Computed values

DFT-r2SCAN run on IrRuSc2(110) slab (Fm-3m), film 4.5 angstroms in thickness finished: mean distance to the nearest neighbour = 2.650 Å, distance between the film's outermost nuclei = 2.303 Å, shortest distance between two atoms = 2.645 Å